Simulation summary

| formula | functional | remark | result |
|---|---|---|---|
| the gas-phase reaction AsCl3 + HF → AsFCl2 + HCl | CCSD(T)//PBE0-D3(BJ) | not checked against measurements; the barrier from the reactants' complex may be much higher | single-step enthalpy of the transition state relative to separated reactants at 298 K 115.1 kJ/mol |
| protonolysis reaction BCl3(g) + (CH3)2NNH2(g) → BCl2NHN(CH3)2(g) + HCl(g) | PBE0-D3(BJ)//ωB97X-D3(BJ) | the same calculation in ωB97M-V missed its lab check on activation energies | ΔH‡ (298 K, singlet path, vs. separated reactants) -0.2 kJ/mol |